| compound | space group | case | method | remark | local moment on the Au atom (charge +1, in its PAW sphere) [μB] | local moment on the Au atom (charge 0, in its PAW sphere) [μB] | local moment on the Au atom (charge -1, in its PAW sphere) [μB] |
|---|---|---|---|---|---|---|---|
| ordered Sc0.125Al0.875N | Cm | Au-for-Sc substitution, ordered phase of the alloy | DFT-r2SCAN | the spin is unsure | 0.76 | 0.56 | 0.29 |